First-principles data

DFT (PBEsol) run on (100) ordered Ba0.8Sr0.2 surface [I4/m, no. 87], 10.8 Å film finished: density of states N(E) averaged over approximately EF ± 0.2 eV = 1.353 states/eV per atom
DFT (PBE) run on PbBi, slab cut parallel to the (010) plane, about 13 Å thick (on the ordered crystal's own axes), with In for the outermost Pb finished: density of states N(E) averaged over approximately EF ± 0.2 eV = 0.494 states/eV per atom
DFT (PBEsol) run on titanium monosilicide, slab cut parallel to the (100) plane, about 10 Å thick, with C for the outermost Si finished: density of states N(E) averaged over approximately EF ± 0.2 eV = 0.509 states/eV per atom
DFT (PBE) run on (001) CoWP surface [Pnma, no. 62], 10.0 Å film finished: density of states N(E) averaged over approximately EF ± 0.2 eV = 0.642 states/eV per atom
vdW-DF run on FeSi-type PtGa finished: density of states N(E) averaged over approximately EF ± 0.2 eV = 0.227 states/eV per atom
DFT-LDA run on (11-20) nickel monoaluminide surface [R-3m, no. 166], 8.1 Å film finished: density of states N(E) averaged over approximately EF ± 0.2 eV = 0.579 states/eV per atom
DFT (PBEsol) run on (110) B1 cadmium(II) oxide surface, 9.9 Å film finished: density of states N(E) averaged over approximately EF ± 0.2 eV = 0.182 states/eV per atom
DFT (PBE) run on (11-20) CoCu surface [P-6m2, no. 187], 8.6 Å film finished: density of states N(E) averaged over approximately EF ± 0.2 eV = 0.999 states/eV per atom, largest local magnetic moment (spin contribution) = 1.794 μ_B
rev-vdW-DF2 run on Ta2PdS6 [C2/m, no. 12], two-dimensional crystal, 2 layers finished: density of states N(E) averaged over approximately EF ± 0.2 eV = 0.146 states/eV per atom
r2SCAN+rVV10 run on (010) NbSn2 surface [Fddd, no. 70], 5.0 Å film finished: density of states N(E) averaged over approximately EF ± 0.2 eV = 0.694 states/eV per atom
DFT (PBE) run on Si3C2Ge [Imm2], (100) surface, 4.9 Å film finished: density of states N(E) averaged over approximately EF ± 0.2 eV = 0.523 states/eV per atom
DFT (PBEsol) run on (001) C54-titanium disilicide surface, 12.8 Å film finished: density of states N(E) averaged over approximately EF ± 0.2 eV = 0.562 states/eV per atom
DFT (PBE) run on (11-20) VNbCN surface [P3m1, no. 156], 4.4 Å film finished: density of states N(E) averaged over approximately EF ± 0.2 eV = 0.816 states/eV per atom
r2SCAN meta-GGA run on (001) Fe4Co surface [C2/c, no. 15], 8.8 Å film (remark: doubtful) finished: density of states N(E) averaged over approximately EF ± 0.2 eV = 1.697 states/eV per atom
DFT (PBEsol) run on SrRu2As2 [I4/mmm], (100) surface, 4.2 Å film (remark: doubtful) finished: density of states N(E) averaged over approximately EF ± 0.2 eV = 0.726 states/eV per atom
DFT (PBEsol) run on (11-20) α-titanium surface, 7.2 Å film (remark: doubtful) finished: density of states N(E) averaged over approximately EF ± 0.2 eV = 1.084 states/eV per atom